DFT results

With HSE06, we obtain for $\mathrm{Au_{La}}$ in rhombohedral perovskite lanthanum aluminate (with the pure elements as reservoirs) (remark: a hybrid suits this metal reservoir poorly; not checked against measurements) a formation energy with Fermi level in mid gap of 9.86 eV, a most stable charge with Fermi level in mid gap of -2 e, a formation energy with Fermi level at valence band top (charge -2) of 15.34 eV, a formation energy with Fermi level at valence band top (charge -3) of 20.37 eV and a formation energy with Fermi level at valence band top (charge -4) of 25.68 eV.
Calculations on $\mathrm{Ge_{P}}$ in ordered In$_{0.25}$Al$_{0.75}$P (P$\bar{4}$3m) (an ordered alloy, with the pure elements as reservoirs) with rev-vdW-DF2 with HSE06 band edges (remark: not checked against measurements) yield a formation energy with Fermi level in mid gap of 1.89 eV and a most stable charge with Fermi level in mid gap of -1 e.
Calculations on vanadium on the In site in ordered In$_{0.5}$Al$_{0.5}$P (P$\bar{4}$m2) (with the pure elements as reservoirs) with rev-vdW-DF2 with HSE06 band edges (remark: not checked against measurements) yield a formation energy with Fermi level in mid gap of 0.65 eV and a most stable charge with Fermi level in mid gap of 0.00 e.
Calculations on interstitial Ag in monoclinic As2Se3 (P21/c) (with the pure elements as reservoirs) with rev-vdW-DF2 with HSE06 band edges (remark: a lower state may be missing; not checked against measurements) yield a formation energy with Fermi level in mid gap of 0.29 eV and a most stable charge with Fermi level in mid gap of 1 e.
With HSE06, we obtain for interstitial Ag in Ta3N5 (Cmcm) (with the pure elements as reservoirs) (remark: a lower state may be missing; not checked against measurements) a formation energy with Fermi level in mid gap of 0.94 eV, a most stable charge with Fermi level in mid gap of 1 e, a formation energy with Fermi level at valence band top (charge +3) of -0.30 eV and a formation energy with Fermi level at valence band top (charge +1) of -0.20 eV.
With r2SCAN with HSE06 band edges, we obtain for $\mathrm{Ag_{i}}$ in bixbyite dysprosium oxide (with the pure elements as reservoirs) (remark: a lower state may be missing; the guest's 4f shell is frozen; not checked against measurements) a formation energy with Fermi level in mid gap of 3.17 eV and a most stable charge with Fermi level in mid gap of 1 e.
Calculations on $\mathrm{Mo_{Pb}}$ in galena (lead sulfide) (Fm$\bar{3}$m) (with the pure elements as reservoirs) with r2SCAN+rVV10 with HSE06 band edges (remark: not checked against measurements) yield a formation energy with Fermi level in mid gap of 1.00 eV and a most stable charge with Fermi level in mid gap of 1 e.
With HSE06, we obtain for $\mathrm{Au_{Bi}}$ in orthorhombic strontium bismuth tantalate (Cmc2$_1$) (with the pure elements as reservoirs) (remark: not checked against measurements) a formation energy with Fermi level in mid gap of 3.80 eV, a most stable charge with Fermi level in mid gap of 0.00 e, a formation energy with Fermi level at valence band top (charge +4) of 0.47 eV, a formation energy with Fermi level at valence band top (charge +3) of 0.91 eV, a formation energy with Fermi level at valence band top (charge +2) of 1.86 eV and a formation energy with Fermi level at valence band top (charge 0) of 3.80 eV.
Calculations on vanadium (V, which isn't a vacancy) on Mo's site in 2H-MoSe2 (P63/mmc) (with the pure elements as reservoirs) with HSE06 (remark: a hybrid suits this metal reservoir poorly; not checked against measurements) yield a formation energy with Fermi level in mid gap of -0.42 eV, a most stable charge with Fermi level in mid gap of -1 e and a formation energy with Fermi level at valence band top (charge -1) of 0.29 eV.
Calculations on $\mathrm{Ba_{Pb}}$ in tetragonal lead titanate (with the pure elements as reservoirs) with rev-vdW-DF2 with HSE06 band edges (remark: not checked against measurements) yield a formation energy with Fermi level in mid gap of -4.17 eV and a most stable charge with Fermi level in mid gap of 0.00 e.
With rev-vdW-DF2 with HSE06 band edges, we obtain for $\mathrm{Pt_{Al}}$ in zinc-blende aluminum phosphide (F$\bar{4}$3m) (with the pure elements as reservoirs) (remark: not checked against measurements) a formation energy with Fermi level in mid gap of 2.56 eV and a most stable charge with Fermi level in mid gap of 0.00 e.
With HSE06, we obtain for $\mathrm{Rh_{Cu}}$ in cuprous oxide (Cu$_2$O) (Pn$\bar{3}$m) (with the pure elements as reservoirs) (remark: a hybrid suits this metal reservoir poorly; not checked against measurements) a formation energy with Fermi level in mid gap of 1.22 eV, a most stable charge with Fermi level in mid gap of 0.00 e, a formation energy with Fermi level at valence band top (charge +1) of 0.80 eV, a formation energy with Fermi level at valence band top (charge 0) of 1.22 eV and a formation energy with Fermi level at valence band top (charge -1) of 2.74 eV.
With rev-vdW-DF2 with HSE06 band edges, we obtain for $\mathrm{Zn_{Al}}$ in ordered AlSb$_{0.5}$As$_{0.5}$ (P$\bar{4}$m2) (an ordered alloy, with the pure elements as reservoirs) (remark: not checked against measurements) a formation energy with Fermi level in mid gap of 0.67 eV and a most stable charge with Fermi level in mid gap of -1 e.
Calculations on Ge on Mg's site in MgZn3Se4 (P-43m) (an ordered alloy, with the pure elements as reservoirs) with r2SCAN with HSE06 band edges (remark: not checked against measurements) yield a formation energy with Fermi level in mid gap of 3.41 eV and a most stable charge with Fermi level in mid gap of 1 e.
With HSE06, we obtain for $\mathrm{Rh_{Ge}}$ in cristobalite-like germanium diselenide (I$\bar{4}$2d) (with the pure elements as reservoirs) (remark: a hybrid suits this metal reservoir poorly; not checked against measurements) a formation energy with Fermi level in mid gap of 1.10 eV, a most stable charge with Fermi level in mid gap of -1 e, a formation energy with Fermi level at valence band top (charge +1) of 0.94 eV, a formation energy with Fermi level at valence band top (charge 0) of 1.34 eV, a formation energy with Fermi level at valence band top (charge -1) of 2.33 eV and a formation energy with Fermi level at valence band top (charge -3) of 6.34 eV.
Calculations on $\mathrm{Pb_{Zn}}$ in zinc-blende ZnS (F$\bar{4}$3m) (with the pure elements as reservoirs) with rev-vdW-DF2 with HSE06 band edges (remark: not checked against measurements) yield a formation energy with Fermi level in mid gap of 2.20 eV and a most stable charge with Fermi level in mid gap of 0.00 e.
Calculations on Be on Zn's site in Zn4SeS3 (P-43m) (an ordered alloy, with the pure elements as reservoirs) with rev-vdW-DF2 with HSE06 band edges (remark: not checked against measurements) yield a formation energy with Fermi level in mid gap of -0.42 eV and a most stable charge with Fermi level in mid gap of 0.00 e.
Calculations on $\mathrm{Gd_{Cd}}$ in ordered Mg$_{0.75}$Cd$_{0.25}$Te (P$\bar{4}$3m) (an ordered alloy, with the pure elements as reservoirs) with HSE06 (remark: the guest's 4f shell is frozen; not checked against measurements) yield a formation energy with Fermi level in mid gap of -1.55 eV, a most stable charge with Fermi level in mid gap of 1 e and a formation energy with Fermi level at valence band top (charge +1) of -2.93 eV.
Calculations on $\mathrm{Ge_{Sb}}$ in ordered AlSb$_{0.125}$As$_{0.875}$ (F$\bar{4}$3m) (an ordered alloy, with the pure elements as reservoirs) with r2SCAN with HSE06 band edges (remark: not checked against measurements) yield a formation energy with Fermi level in mid gap of 0.80 eV and a most stable charge with Fermi level in mid gap of -1 e.
With r2SCAN with HSE06 band edges, we obtain for $\mathrm{Zn_{i}}$ in ordered Ga$_{0.875}$Al$_{0.125}$As (F$\bar{4}$3m) (an ordered alloy, with the pure elements as reservoirs) (remark: a lower state may be missing; not checked against measurements) a formation energy with Fermi level in mid gap of 2.35 eV and a most stable charge with Fermi level in mid gap of 2 e.
Calculations on $\mathrm{Au_{i}}$ in ordered Sc$_{0.125}$Al$_{0.875}$N (Cm) (an ordered alloy, in the growth that favours it most, with chemical potentials relative to the elements of 0 eV for Au) with r2SCAN with HSE06 band edges (remark: a lower state may be missing; not checked against measurements) yield a formation energy with Fermi level in mid gap of 5.79 eV.
With r2SCAN with HSE06 band edges, we obtain for $\mathrm{Sc_{Y}}$ in rhombohedral yttrium oxyfluoride (with the pure elements as reservoirs) (remark: not checked against measurements) a formation energy with Fermi level in mid gap of 0.80 eV and a most stable charge with Fermi level in mid gap of 0.00 e.
With r2SCAN with HSE06 band edges, we obtain for $\mathrm{Ge_{As}}$ in ordered In$_{0.25}$Al$_{0.75}$As (P$\bar{4}$3m) (an ordered alloy, with the pure elements as reservoirs) (remark: not checked against measurements) a formation energy with Fermi level in mid gap of 1.48 eV and a most stable charge with Fermi level in mid gap of -1 e.
Calculations on $\mathrm{Ca_{Al}}$ in ordered In$_{0.75}$Al$_{0.25}$As (P$\bar{4}$3m) (an ordered alloy, with the pure elements as reservoirs) with HSE06 (remark: not checked against measurements) yield a formation energy with Fermi level in mid gap of 0.39 eV, a most stable charge with Fermi level in mid gap of -1 e and a formation energy with Fermi level at valence band top (charge -1) of 0.91 eV.